First-principles data

Formula  Space group  Functional  Remark  Total magnetic moment per atom [μB per atom]
Na$_{2}$HgZnBr$_{4}$  I$\bar{4}$2m, No. 121  DFT-r2SCAN  -  0.0
ScCo$_{2}$Pt  P4mm, No. 99  DFT-r2SCAN  the magnetic order is undecided  0.9
Lu2Ta5V3Fe20  I-4m2  DFT-r2SCAN  -  1.4
YRhTiO5  P4/nmm  DFT-r2SCAN  -  0.0
BiNiO$_{2}$F  Imma, No. 74  r2SCAN+rVV10  -  0.0
CuHgF$_{7}$  P$\bar{1}$, No. 2  DFT-r2SCAN  -  0.0
LiCo$_{6}$P$_{4}$  P$\bar{6}$m2, No. 187  DFT-r2SCAN  -  0.0
V2AlAs3  C2  r2SCAN+rVV10  -  0.0
LaW$_{2}$As$_{5}$  P$\bar{1}$, No. 2  r2SCAN+rVV10  -  0.0
AlSnTe  R$\bar{3}$m, No. 166  DFT-r2SCAN  -  0.0
Co$_{4}$Si$_{3}$  P2$_{1}$, No. 4  DFT-r2SCAN  the magnetic order is undecided  0.3
ScAlP$_{2}$  P4/nmm, No. 129  r2SCAN+rVV10  -  0.0
HfSn$_{2}$O$_{6}$  P2$_{1}$/c, No. 14  r2SCAN+rVV10  -  0.0
Sr$_{2}$MoO$_{4}$  Cmce, No. 64  r2SCAN+U  -  0.0
SrRuO$_{3}$(O$_{2}$)  C2/m, No. 12  DFT-r2SCAN  -  0.0
BaPd$_{4}$Sn$_{12}$  Im$\bar{3}$, No. 204  DFT-r2SCAN  -  0.0